Computed values

| Compound | Symmetry | Method | Imaginary dielectric function ε_2 (interband only) at 3 eV | Imaginary dielectric function ε_2 (interband only) at 5 eV |
|---|---|---|---|---|
| V2CoNi | P4/mmm | DFT-r2SCAN | 23 | 9.6 |